Computed values

According to r2SCAN, Y2Hf4Al3N3 (C2/c) has an on-site magnetic moment m_Y of 0.03 μB.